Computed values

Re$_{3}$Al$_{5}$ (Cmmm, No. 65), keeping the Mn$_{3}$Al$_{5}$ lattice by PBEsol → DOS near E$_{F}$ (about ±0.4 eV) 0.722 states/eV per atom
Zn$_{4}$Pd$_{6}$SnPb (C2/m, No. 12) by r2SCAN → DOS near E$_{F}$ (about ±0.4 eV) 0.368 states/eV per atom
La$_{3}$Ni$_{2}$S$_{6}$ (I4/mmm, No. 139) by vdW-DF3-opt2 → DOS near E$_{F}$ (about ±0.4 eV) 0.570 states/eV per atom
PuNi$_{3}$ (R$\bar{3}$m, No. 166) by r2SCAN → DOS near E$_{F}$ (about ±0.4 eV) 1.385 states/eV per atom, spin polarization near the Fermi level 63.20 %, largest local magnetic moment (spin contribution) 5.062 Bohr magnetons
Co3Ni5B8 (Cm) by WC (remark: doubtful: the average over energy may be far from the value at the Fermi level itself, and can even change the other way) → DOS near E$_{F}$ (about ±0.4 eV) 0.492 states/eV per atom
WVSTe$_{3}$ (P3m1, No. 156), ferromagnetically ordered by MGGAC → DOS near E$_{F}$ (about ±0.4 eV) 0.212 states/eV per atom, spin polarization near the Fermi level 22.76 %, largest local magnetic moment (spin contribution) 1.239 Bohr magnetons
MoSn$_{3}$S$_{6}$Se$_{2}$ (C2/m, No. 12), at a pressure of 3 GPa by r2SCAN → DOS near E$_{F}$ (about ±0.4 eV) 0.457 states/eV per atom
Zn$_{4}$N$_{2}$Se (Cmcm, No. 63) by LDA → DOS near E$_{F}$ (about ±0.4 eV) 0.069 states/eV per atom
In5AsAlP7 (R3m), -3% biaxial strain in the (0001) plane by r2SCAN → DOS near E$_{F}$ (about ±0.4 eV) 0.175 states/eV per atom, total energy per atom referenced to zero strain 22.73 meV per atom, mean in-plane stress σ$_{∥}$ (positive = tensile) -5.106 GPa
Au$_{6}$In$_{5}$Bi (R32, No. 155), uniaxial ε_[1$\bar{1}$00] = +4.5%, ε$_{⊥}$ = 0 by HSE06 → DOS near E$_{F}$ (about ±0.4 eV) 0.333 states/eV per atom, total energy per atom referenced to zero strain 13.21 meV per atom, uniaxial normal stress (compression negative) 4.014 GPa
Ba4BiO6 (R-3c) by LDA → DOS near E$_{F}$ (about ±0.4 eV) 0.234 states/eV per atom
Sn$_{2}$V$_{2}$STe$_{7}$ (P3m1, No. 156) by r2SCAN+D3(BJ) → DOS near E$_{F}$ (about ±0.4 eV) 0.501 states/eV per atom, spin polarization near the Fermi level 22.26 %, largest local magnetic moment (spin contribution) 1.410 Bohr magnetons
Cu$_{3}$ZnAl$_{2}$ (Imma, No. 74) by PBEsol → DOS near E$_{F}$ (about ±0.4 eV) 0.195 states/eV per atom
RuTiTaO6 (P42nm) by WC → DOS near E$_{F}$ (about ±0.4 eV) 0.350 states/eV per atom, spin polarization near the Fermi level -58.49 %, largest local magnetic moment (spin contribution) 0.692 Bohr magnetons
PdPt$_{3}$Si$_{4}$ (P$\bar{1}$, No. 2), -1.5% [100] uniaxial strain by vdW-DF3-opt1 → DOS near E$_{F}$ (about ±0.4 eV) 0.253 states/eV per atom
Co$_{5}$Al$_{6}$ (Immm, No. 71) by PBEsol → DOS near E$_{F}$ (about ±0.4 eV) 0.461 states/eV per atom, Hill shear modulus 107.5 GPa, aggregate Young's modulus Y (VRH) 266.6 GPa, Voigt-Reuss-Hill Poisson ratio ν$_{VRH}$ 0.240, longitudinal wave velocity of the polycrystalline aggregate 7.429 km s⁻¹, polycrystalline transverse sound velocity 4.345 km s⁻¹